We ran r²SCAN+D4 on YBi<sub>7</sub>Ge<sub>8</sub>Te<sub>20</sub> in P3m1, no. 156 and found that its net spin moment is 0.0 μB per atom.
When Hg<sub>27</sub>SeS<sub>26</sub> in F-43m, no. 216 is calculated with HSEsol, the net spin moment is 0.0 μB per atom.
When ZnGa2SiN4 in I-42m is calculated with r2SCAN, the net spin moment is 0.0 μB per atom.
When Sn<sub>7</sub>WO<sub>16</sub> in R-3, no. 148 is calculated with r²SCANh (remark: the magnetic order is undecided), the net spin moment is 0.1 μB per atom.
When Cu3Au-type Ni<sub>3</sub>Sn is calculated with r2SCAN, the net spin moment is 0.0 μB per atom.
When Pb<sub>2</sub>SnO<sub>4</sub> in P4<sub>2</sub>/mbc, no. 135 is calculated with HSE06, the net spin moment is 0.0 μB per atom.
We ran r²SCAN+D4 on AsS in Pbcn, no. 60 and found that its net spin moment is 0.0 μB per atom.
We ran r2SCAN on Pd<sub>3</sub>In<sub>2</sub>As in Cmcm, no. 63 and found that its net spin moment is 0.0 μB per atom.
We ran r²SCAN+rVV10 on BiInSe in Pnma, no. 62 and found that its net spin moment is 0.0 μB per atom.
We ran r²SCAN+U on Na<sub>12</sub>Co<sub>4</sub>GeO<sub>4</sub>(CO<sub>3</sub>)<sub>4</sub>(PO<sub>4</sub>)<sub>3</sub> in P1, no. 1 (remark: the magnetic order is undecided) and found that its net spin moment is 0.0 μB per atom.
We ran r2SCAN on In<sub>8</sub>Tc(PF<sub>6</sub>)<sub>7</sub>F<sub>6</sub> in P1, no. 1 (remark: the magnetic order is undecided) and found that its net spin moment is 0.0 μB per atom.
We ran r²SCAN+rVV10 on ScWOs in Cmcm, no. 63 and found that its net spin moment is 0.0 μB per atom.
When Sr<sub>5</sub>Bi<sub>3</sub>O<sub>12</sub> in P-1, no. 2 is calculated with r2SCAN, the net spin moment is 0.0 μB per atom.
We ran r2SCAN on AgCd<sub>8</sub>Zn<sub>3</sub>Te<sub>12</sub> in P1, no. 1 and found that its net spin moment is 0.0 μB per atom.
When NdRh3Sb2 in C2/m is calculated with r2SCAN (remark: 4f moments left out), the net spin moment is 0.0 μB per atom.
When TlScF<sub>6</sub> in R-3, no. 148 is calculated with r²SCAN+rVV10, the net spin moment is 0.0 μB per atom.